Simulation summary

α-cristobalite SiO2(101) with 4.9 single silanols per nm², reaction O-H* + ReF6 → O-ReF5* + HF (first ligand exchange), 1.63 nm² cell
functional: transition-state theory on r²SCAN+rVV10
remark: this method missed its lab check on barriers
log k (base 10, s⁻¹) referenced to the adsorbed state, T = 300 °C: 6.4
log k (base 10, s⁻¹) referenced to the adsorbed state, T = 400 °C: 7.0